Simulation summary

formula	symmetry	system	method	remark	formation energy for E_F in the middle of the band gap [eV]	favoured charge state with the Fermi energy at the middle of the band gap [e]	energy of formation for net charge +1 with the electron chemical potential at the VBM [eV]	energy of formation for net charge 0 with the electron chemical potential at the VBM [eV]	energy of formation for net charge -1 with the electron chemical potential at the VBM [eV]	energy of formation for net charge -2 with the electron chemical potential at the VBM [eV]
Si2CN4	Aea2	Ta_Si center, Δμ_i = 0 for all elements, relative to the elemental phases	DFT-HSE06	a hybrid suits this metal reservoir poorly; not checked against measurements	2.07	1	-0.82	2.40	6.64	11.06